First-principles data

Q: What does LAK on r2SCAN geometries give for an O atom (bonded to 1 In, 1 Ga and 2 Zn; 3.17 Å from the defect) at interstitial H (charge +1; as a hydroxyl; nearest metals Ga at 2.5 Å, Zn at 2.6 Å, In at 2.7 Å, Zn at 2.8 Å and In at 3.0 Å) in amorphous In-Ga-Zn oxide (In:Ga:Zn = 2:1:1) (remark: such values missed their lab check; a learned potential made the glass; includes a lasting rearrangement of the glass; the sign means little, as η is near 1)?
A: The quadrupole coupling C_Q of ¹⁷O is -2.89 MHz.

Q: What does ωB97M-V/SMD//B3LYP-D4 give for the aqueous oxidation of the Ge-Si bond of GeH2(SiH3)-SiH3 (a cluster model of SiGe) by HOCl (3 further explicit waters, etchant at 1 mol/L, one-step oxidation) (remark: this method missed its lab check)?
A: The Gibbs energy of the reactant complex relative to the separated reactants (25 °C) is 29.3 kJ/mol, the Gibbs energy of the transition state relative to the separated reactants (Ge-O forms, Si-O forms, Ge-Si breaks, O-Cl breaks and H transfer, 25 °C) is 103.0 kJ/mol and the Gibbs energy of the product complex relative to the separated reactants (25 °C) is -334.7 kJ/mol.